DFT results

We ran PBE+D3(BJ) on MoSeTe (P63mc) and found that its static dielectric constant is 17.6.
We ran HSE06@PBE on YNbN₂S(11-20) surface (P-6m2) (5.5 Å thick) and found that its theoretical smallest direct gap is 2.111 eV.
We ran vdW-DF-C09 on a neutral missing Ba atom (V_Ba) in Ba₂TiPbO₆ (P4mm) (30-atom simulation cell) (remark: doubtful: the moment doesn't fit the electron count, so bands are partly filled on this k-mesh) and found that its net spin moment of the cell is 1.096 μB and its largest spin moment on one atom is 0.478 μB.
When the (010) surface of PtPdSi2 (Pmc21) (18.0 Å film) is calculated with WC (remark: doubtful: it includes the strain energy of another functional's geometry), the surface energy is 2.19 J/m².